Computed values

According to DFT-PBE, Mg2NiGa (F-43m) has an energy of formation of -0.13 eV per atom. According to DFT (r2SCAN), Rh4Bi3Sb (Pm) has a shear modulus of 48 GPa and a Young's modulus of 127 GPa.